Computed values

Task: estimate the r2SCAN meta-GGA result for ordered ZnSnAs0.5P1.5 (C2) (remark: signs depend on the cell's orientation).
Answer: nonlinear optical coefficient d16 88.9 pm/V, nonlinear optical coefficient d23 -76.2 pm/V, nonlinear optical coefficient d14 -65.7 pm/V and nonlinear optical coefficient d22 9.14 pm/V

Q: What does r2SCAN meta-GGA give for BaLaScO4 (I4mm) (remark: signs depend on the cell's orientation)?
A: The nonlinear optical coefficient d31 is -2.36 pm/V and the nonlinear optical coefficient d33 is -1.97 pm/V.

Task: estimate the r2SCAN meta-GGA result for AgC4N3 (silver tricyanomethanide) (Ima2) (remark: signs depend on the cell's orientation).
Answer: nonlinear optical coefficient d31 -1.27 pm/V, nonlinear optical coefficient d32 1.22 pm/V and nonlinear optical coefficient d33 0.42 pm/V

Q: What does r2SCAN meta-GGA give for ZnBeSe2 (Pmn21) (remark: signs depend on the cell's orientation)?
A: The nonlinear optical coefficient d32 is 11.2 pm/V, the nonlinear optical coefficient d31 is -10.1 pm/V and the nonlinear optical coefficient d33 is 0.08 pm/V.